Computed values

tetragonal CaEu (P4/mmm) by PBEsol (remark: not the ground state; without LO-TO splitting) => highest zone-center phonon 138 cm-1